Crystal  Symmetry  System  Functional  Remark  Total magnetic moment per atom [μB per atom]
rhombohedral CuCrS₂ (copper chromium disulfide)  R3m  +2% (0001) biaxial strain, out-of-plane dimension fixed  PBEsol  -  0.8
NiIrCl6  C2  -4.5% uniaxial strain along [100]  LDA  -  0.1
monoclinic Li₃Fe₃OF₇  Cc  -  r²SCAN  -  0.0
tetragonal strontium zirconium ruthenium oxide Sr₂ZrRuO₆  P4/mmm  -  PBEsol  doubtful  0.2
Li2Fe3SbO8  Cc  -  PBE+U  -  0.0
rhombohedral intermetallic CoAg  R3̄m  under 6 GPa pressure  PBE  -  0.9
trigonal lithium iron gallium fluoride LiFeGaF₆  P321  -  PBE+U  -  0.4
HfFe6Ge6-type LuMn₆Sn₆  -  ferromagnetically ordered  LDA  -  1.0
CrSbS₃ (chromium antimony trisulfide)  -  atomically thin sheet, strained -2.4% along both in-plane axes  PBEsol  -  0.6
PtNi2  I4/mmm  -  TPSS  -  0.6
monoclinic ZrV₃Si₂Ge₂  Pm  in the ZrTi₃Si₂Ge₂ lattice  r²SCAN  -  0.4
TiPtSe2Te2  P-3m1  at 3 GPa  r2SCAN+rVV10  -  0.1
orthorhombic niobium titanium hafnium oxide Nb₂TiHfO₈  Pmmm  -  PBE  -  0.0
La3TiAl2O9  Cmmm  +1.6% biaxial strain in the (001) plane  PBEsol  -  0.1
ScFeS3  Pm-3m  -  PBE  doubtful  0.5
trigonal Co₂NBr  P3m1  -  r²SCAN  -  1.0